DFT results

[DD-PBE0 on HSE06 geometries] alpha-Al2O3, magnesium–vacancy defect pair (Mg_Al–v_O), charge 0, spin 1/2, about C1 symmetry, nucleus: Al with 5 O at 1.80 to 1.96 Å, 2.91 Å from the atom with the most spin: e²qQ/h of ²⁷Al = 4.52 MHz, N↑ − N↓ in the atom's Voronoi cell = 0.140 electrons
[DD-PBE0 on HSE06 geometries] w-AlN, aluminum vacancy defect (v_Al), charge 0, spin 3/2, about C3v symmetry, nucleus: Al with 4 N at 1.87 to 1.89 Å, 1.88 Å from the atom with the most spin, mean of 3 alike: e²qQ/h of ²⁷Al = 2.83 MHz, N↑ − N↓ in the atom's Voronoi cell = 0.003 electrons